{"formula": "Au2GaLa8", "sg": "C2/m", "case": "Mössbauer signal from 197Au nuclei", "xc": "r2SCAN", "Mössbauer quadrupole splitting of gold [mm/s]": 2.03, "Au-site V_zz [×10²¹ V/m²]": 18.1, "electric field gradient asymmetry η at the gold nucleus": 0.58}
{"formula": "IrO6Sr2Zn", "sg": "P-1", "case": "Mössbauer signal from 193Ir nuclei", "xc": "r2SCAN", "Mössbauer quadrupole splitting of iridium [mm/s]": 0.30, "Ir-site V_zz [×10²¹ V/m²]": 1.96, "electric field gradient asymmetry η at the iridium nucleus": 0.07}
{"formula": "CaLaPtAu", "sg": "Amm2", "case": "197Au Mössbauer spectrum", "xc": "r2SCAN", "Mössbauer quadrupole splitting of gold [mm/s]": -0.96, "Au-site V_zz [×10²¹ V/m²]": -8.55, "electric field gradient asymmetry η at the gold nucleus": 0.57}
{"formula": "Au3IrSr6", "sg": "P21/c", "case": "Mössbauer signal from 193Ir nuclei", "xc": "r2SCAN", "Mössbauer quadrupole splitting of iridium [mm/s]": 0.41, "Ir-site V_zz [×10²¹ V/m²]": 2.41, "electric field gradient asymmetry η at the iridium nucleus": 0.80}
{"formula": "Cr2IrB2", "sg": "Immm", "case": "193Ir Mössbauer spectrum", "xc": "r2SCAN", "Mössbauer quadrupole splitting of iridium [mm/s]": -2.86, "Ir-site V_zz [×10²¹ V/m²]": -17.1, "electric field gradient asymmetry η at the iridium nucleus": 0.72}
{"formula": "Zr4Ru3Ir", "sg": "Pmmm", "case": "193Ir Mössbauer spectrum", "xc": "r2SCAN", "Mössbauer quadrupole splitting of iridium [mm/s]": 1.05, "Ir-site V_zz [×10²¹ V/m²]": 6.81, "electric field gradient asymmetry η at the iridium nucleus": 0.15}
{"formula": "AuMg2SnSr", "sg": "I4mm", "case": "Mössbauer signal from 197Au nuclei", "xc": "r2SCAN", "Mössbauer quadrupole splitting of gold [mm/s]": -1.45, "Au-site V_zz [×10²¹ V/m²]": -13.6, "electric field gradient asymmetry η at the gold nucleus": 0.00}
{"formula": "Ag2Au4In", "sg": "I4/mmm", "case": "Mössbauer signal from 197Au nuclei", "xc": "r2SCAN", "Mössbauer quadrupole splitting of gold [mm/s]": -1.15, "Au-site V_zz [×10²¹ V/m²]": -10.0, "electric field gradient asymmetry η at the gold nucleus": 0.74}
{"formula": "Ge4IrLa2Pd", "sg": "Amm2", "case": "Mössbauer signal from 193Ir nuclei", "xc": "r2SCAN", "Mössbauer quadrupole splitting of iridium [mm/s]": 0.70, "Ir-site V_zz [×10²¹ V/m²]": 4.23, "electric field gradient asymmetry η at the iridium nucleus": 0.69}
{"formula": "Au2Ge2LaMg2", "sg": "R-3m", "case": "Mössbauer signal from 197Au nuclei", "xc": "r2SCAN", "Mössbauer quadrupole splitting of gold [mm/s]": 1.32, "Au-site V_zz [×10²¹ V/m²]": 12.4, "electric field gradient asymmetry η at the gold nucleus": 0.00}
{"formula": "Au2In3Y2", "sg": "C2/m", "case": "Mössbauer signal from 197Au nuclei", "xc": "r2SCAN", "Mössbauer quadrupole splitting of gold [mm/s]": -1.04, "Au-site V_zz [×10²¹ V/m²]": -8.72, "electric field gradient asymmetry η at the gold nucleus": 0.90}
{"formula": "Au2Ca5Pt", "sg": "Pbam", "case": "Mössbauer signal from 197Au nuclei", "xc": "r2SCAN", "Mössbauer quadrupole splitting of gold [mm/s]": 0.66, "Au-site V_zz [×10²¹ V/m²]": 6.08, "electric field gradient asymmetry η at the gold nucleus": 0.33}